Calculated properties

* surface reaction Al(CH3)3Cl_ads → Al(CH3)2Cl_ads + CH3_ads at the Al/Sc-terminated (111) surface of Al3Sc: rev-vdW-DF2 (remark: this method puts whole depositions too far uphill; an adsorbate has partly split) reaction energy relative to isolated adsorbed species, without coadsorbate interactions -0.60 eV
* amorphous Si3N4 film surface with NH2 and NH site densities of 4.3 and 4.3 nm⁻², respectively, reaction NH2* + toluidine → C7H8N* + NH3 (toluidine = p-toluidine), 1.16 nm² cell: optB88-vdW//r2SCAN+rVV10 (remark: not checked against measurements; its edge-sharing tetrahedra may be unusually reactive; one patch of a glass that a learned potential made; the slab has a lower form) reaction energy from the separated reactants to the adsorbed products -0.87 eV, energy of the separated products relative to the separated reactants -0.34 eV, byproduct desorption energy, E_des 0.53 eV
* reaction CH3* → CH2* + H* on Al/Ni-terminated NiAl(110) precovered with 8.5 CH3 per nm², 0.94 nm² cell: optB88-vdW//rev-vdW-DF2 (remark: not checked against measurements; the layer rearranges into a higher form than its reference, and a lower one may exist) reaction energy relative to isolated adsorbed species, without coadsorbate interactions 0.30 eV
* clean Ru(0001), reaction Mo(PhEt)2 → C16H19Mo* + H* (by C-H scission; Mo(PhEt)2 = bis(ethylbenzene)molybdenum), 1.01 nm² cell: rev-vdW-DF2//r2SCAN+rVV10 (remark: not checked against measurements; a structure isn't fully relaxed) reaction energy with the products still adsorbed and the surface annealed, referenced to the separated reactants -3.22 eV
* cyclo[CCHCH(O)CHCH]* + O* → cyclo[CCCH(O)CHCH]* + OH* on Ir(211): r2SCAN+rVV10//rev-vdW-DF2 (remark: not checked against measurements) reaction energy relative to isolated adsorbed species, without coadsorbate interactions -0.15 eV
* the reaction CH3OH* + Cl* → CH3O* + HCl* on Ni(111): optB88-vdW//rev-vdW-DF2 (remark: not checked against measurements) reaction energy relative to isolated adsorbed species, without coadsorbate interactions 1.06 eV
* reaction Mo((CH3)3CNH)N* → Mo((CH3)3CN)N* + H* on Mo/N-terminated β-Mo2N(001): rev-vdW-DF2 (remark: this method puts whole depositions too far uphill; the program warned about an electronic state) reaction energy relative to isolated adsorbed species, without coadsorbate interactions -0.17 eV
* clean MgO(100) surface, etch step SF4(g) → F (on 1 Mg) + SF3 (on 2 Mg and 1 O) (SF4 breaking its S-F bond), 1.41 nm² cell: r2SCAN+rVV10 (remark: not checked against measurements) relative energy of the product (separated reactants = 0) -0.98 eV
* a-SiO2 with an OH site density of 4.1 sites/nm², reaction [C4H7O2]* + HfCl4 → Cl* + [C4H7O2]HfCl3 at a full inhibitor layer of butanoic acid (bound by nPrCOOH + OH* → C4H7O2* + H2O; 3.4 per nm²), less one molecule per cell,, 1.45 nm² cell: optB88-vdW//r2SCAN+rVV10 (remark: not checked against measurements; one patch of a glass that a learned potential made; the slab has a lower form) reaction energy from the separated reactants to the adsorbed products -0.40 eV
* elementary step *AlCl → *Al + *Cl on Rh(111): rev-vdW-DF2 (remark: this method puts whole depositions too far uphill) reaction energy relative to isolated adsorbed species, without coadsorbate interactions 0.51 eV
* surface reaction Co(CO)2(NO)_ads → Co(CO)(NO)_ads + CO_ads at the Al/Co-terminated (110) surface of CoAl: optB88-vdW//rev-vdW-DF2 (remark: this method puts whole depositions too far uphill) reaction energy relative to isolated adsorbed species, without coadsorbate interactions -0.35 eV
* fragmentation of adsorbed HCN into adsorbed CH and one nitrogen adatom on the Si-terminated (112) face of tetragonal MoSi2 with silicon predeposited at an areal density of 16.9 atoms/nm², 1.24 nm² cell: rev-vdW-DF2 (remark: not checked against measurements; the surface itself rearranges; the layer rearranges into a lower form than its reference; the layer has a lower arrangement that the search missed) reaction energy relative to isolated adsorbed species, without coadsorbate interactions -0.41 eV
* clean W(110), reaction Mo(CO)6 → Mo(CO)5* + CO* at a full inhibitor layer of benzaldehyde (bound by benzaldehyde → C7H5O* + ½ H2; 2.0 per nm²), 1.48 nm² cell: r2SCAN+rVV10 (remark: not checked against measurements) reaction energy from the separated reactants to the adsorbed products -1.68 eV
* reaction Zn(C2H5)(acac)* → Zn(acac)* + C2H5* on Cu(111), acac: acetylacetonate: rev-vdW-DF2 (remark: this method puts whole depositions too far uphill) reaction energy relative to isolated adsorbed species, without coadsorbate interactions 0.07 eV
* Si22C22O33H66 model of organosilicate glass (SiCOH) with a methyl-to-silicon ratio of 1, reaction Si-CH3 + H2O → Si-OH + CH4 of one molecule with one Si-CH3 bond, at one 1.85 Å bond picked for a low transition state, with the attacked Si bonded to 2 O and 2 C, and the leaving C to 3 H and 1 Si at angles of 111°, 111° and 113° to the bond: PBE0-D3(BJ) on r2SCAN+rVV10 geometries (remark: the same calculation in r2SCAN+rVV10 missed its lab check on reaction energies; the glass is a bond-switching model) E_products − E_reactants (free molecule and empty glass as reactants, byproduct removed to the gas phase) -1.07 eV
* reaction Ru(acac)(CO)* → Ru(acac)* + CO* on Al-terminated RuAl(100), acac: acetylacetonate: optB88-vdW//rev-vdW-DF2 (remark: this method puts whole depositions too far uphill) reaction energy relative to isolated adsorbed species, without coadsorbate interactions 1.43 eV
* reaction Mo(N(CH3)2)4* → Mo(N(CH3)2)3* + N(CH3)2* on Mo(321): r2SCAN+rVV10//rev-vdW-DF2 (remark: this method puts whole depositions too far uphill) reaction energy relative to isolated adsorbed species, without coadsorbate interactions -2.41 eV
* cleavage of surface-bound NH into adsorbed H and N atoms on the Ru/Si-terminated (110) facet of RuSi (isostructural with CsCl): rev-vdW-DF2 (remark: not checked against measurements) reaction energy relative to isolated adsorbed species, without coadsorbate interactions 0.61 eV
* detachment of acac from SiH in SiHOC(CH3)(CHC(CH3)(O))* on Co(0001), with both fragments remaining adsorbed, acac: acetylacetonate: RPBE//rev-vdW-DF2 (remark: not checked against measurements) reaction energy relative to isolated adsorbed species, without coadsorbate interactions 0.17 eV
* the reaction SiIN(C(CH3)(NCH3))(CH3)* → Me-amd* + SiI* on Co/Si-terminated CoSi(100), Me-amd: N,N'-dimethylacetamidinate: rev-vdW-DF2 (remark: not checked against measurements; an adsorbate has partly split; close to its periodic image, so may depend on the cell's size) reaction energy relative to isolated adsorbed species, without coadsorbate interactions -0.50 eV
* the reaction TaCp(CO)4* → Ta(CO)4* + (Cp)* on Al-terminated Al3Ta(110): RPBE//rev-vdW-DF2 (remark: this method puts whole depositions too far uphill) reaction energy relative to isolated adsorbed species, without coadsorbate interactions -1.45 eV
* a-InGaZnO4 with an OH site density of 6.9 sites/nm², reaction Mo(CO)6 → Mo(CO)5* + CO, 1.16 nm² cell: rev-vdW-DF2//r2SCAN+rVV10 (remark: not checked against measurements; one patch of a glass that a learned potential made; the slab has a lower form) reaction energy from the separated reactants to the adsorbed products 0.14 eV, energy of the separated products relative to the separated reactants 0.28 eV, byproduct desorption energy, E_des 0.14 eV
* reaction Hf(cyclo[CCHCHCHCH])* → Hf* + cyclo[CCHCHCHCH]* on Hf/N-terminated HfN(100): r2SCAN+rVV10//rev-vdW-DF2 (remark: this method puts whole depositions too far uphill; the program warned about an electronic state) reaction energy relative to isolated adsorbed species, without coadsorbate interactions 1.47 eV
* the reaction cyclo[CH(SiCl3)CHCHCHCH]* → cyclo[CH(SiCl2)CHCHCHCH]* + Cl* on Co/Si-terminated CoSi2(110): RPBE//rev-vdW-DF2 (remark: not checked against measurements) reaction energy relative to isolated adsorbed species, without coadsorbate interactions -0.47 eV